{"formula": "gas-phase reaction Ti(vinyl)(NMe2)3 → TiH(NMe2)3 + C2H2", "xc": "PBE0-D3(BJ)", "remark": "not checked against measurements", "ΔH^‡(298 K), single step [kJ mol⁻¹]": 209.1, "Δ‡S (one step, 298 K, 1 bar) [J/(mol K)]": -11}
{"formula": "NaCl-type Al₀.₆₇Sc₀.₃₃N with magnesium substituting for 18.8% of the cations and charge-balancing vacancies at 6.25% of the nitrogen positions", "case": "stress-free, one quasi-random Al23Sc16Mg9N45 cell", "xc": "r2SCAN+rVV10", "remark": "not checked against measurements", "unit-cell parameter a [Å]": 4.291}
{"formula": "zinc-blende silicon carbide", "case": "substitutional Zr impurity at the C site (Zr_C), in the growth that favours it most, with chemical potentials relative to the elements of -1.96 eV for Zr and -0.58 eV for C", "xc": "r2SCAN with HSE06 band edges", "remark": "not converged with the cell's size; not checked against measurements", "defect formation energy at the valence band maximum (q = +2) [eV]": 7.44, "defect formation energy at the valence band maximum (q = +1) [eV]": 8.88, "defect formation energy at the valence band maximum (q = 0) [eV]": 10.57, "defect formation energy at the valence band maximum (q = -1) [eV]": 13.44, "formation energy with the Fermi level at midgap [eV]": 9.67}
{"formula": "Ir", "sg": "Fm-3m", "case": "open step along [11-2] on the (111) surface, unreconstructed, one layer high, from the vicinal (132) surface with terraces 5.4 Å wide", "xc": "DFT-PBEsol", "remark": "such dipoles came out smaller than the few measured ones", "step dipole per period along the edge (positive values lower the work function) [D]": 0.349}